First-principles data

[DFT (PBEsol)] Sc2NS in #166: room-temperature resistivity = 20.2 μΩ cm
[r2SCAN meta-GGA] PdIn in #166: room-temperature resistivity = 10.8 μΩ cm
[r2SCAN meta-GGA] AgCu2SiS4 in #121: room-temperature resistivity = 92.4 μΩ cm
[DFT (PBEsol)] Sr2GaSn in Amm2 (remark: doubtful): room-temperature resistivity = 71.1 μΩ cm